Formula; Space group; Method; Energy of formation [eV per atom]
Ba₄Pt₉In₁₃; P-6m2, hexagonal; r²SCAN; -0.77